Mg₃PH₃ (Pm-3m) | GGA-PBEsol | wavenumber of the lowest-lying optical phonon at the Brillouin zone centre (negative if imaginary) -253.4 1/cm | direction-averaged optical dielectric constant 5.920
ReTiB (Fmmm) | MACE-MPA-0 (machine-learned potential) | wavenumber of the lowest-lying optical phonon at the Brillouin zone centre (negative if imaginary) -275.6 1/cm
HfZr3Se8 (P-3m1), -0.8% biaxial strain in the (0001) plane | PET-OMat-S+D3(BJ) (machine-learned potential) | wavenumber of the lowest-lying optical phonon at the Brillouin zone centre (negative if imaginary) 67.06 1/cm
AlTaO4 (C2/m) | GGA-PBEsol | wavenumber of the lowest-lying optical phonon at the Brillouin zone centre (negative if imaginary) 93.67 1/cm | direction-averaged optical dielectric constant 3.931 | n_avg (long-wavelength limit, mean over directions) 1.983